First-principles data

tetragonal K2ReICl5 in I4mm was studied in AM05 (remark: doubtful: it includes the strain energy of another functional's geometry), where its formation energy referenced to the Fm-3m phases of K2ReI6 and K2ReCl6 equals 14.66 meV/atom.